Calculated properties

Calculations on CrFe4B2Si [I4/mcm] with GGA-PBEsol yield a mean atomic volume of 9.5 Å3/atom.

With TPSS, we obtain for Mg6SiSn2 [Immm] a mean atomic volume of 24.6 Å3/atom.

With PET-MAD-S 1.6 (machine-learned potential), we obtain for HfScN2 [P4/mmm] a mean atomic volume of 11.4 Å3/atom.

Calculations on TiMoSi4 [F222] with GGA-PBE yield a mean atomic volume of 13.9 Å3/atom.

Calculations on Cu2GaBSe4 [I-4] with PBE+D3(BJ) yield a mean atomic volume of 19.4 Å3/atom.

Calculations on Ga4AlPAs4 [I-4m2] with GGA-PBEsol yield a mean atomic volume of 22.2 Å3/atom.

Calculations on ordered Sn0.125Si0.875 [Fmm2] with GGA-PBE yield a mean atomic volume of 22.1 Å3/atom.

Calculations on CaMgSe2 [P4/mmm] with SevenNet-0 (machine-learned potential) yield a mean atomic volume of 23.8 Å3/atom.